formula, symmetry, functional, ε_2^inter(3 eV), ε_2^inter(5 eV)
LaYRu₂Ga₂, P3̄m1, r2SCAN, 13, 4.4